According to PBEsol, a neutral H interstitial in ZrSi2C3 (Pmm2) (24-atom cell) has a calculated E_gap (HOMO-LUMO) of 0.000 eV.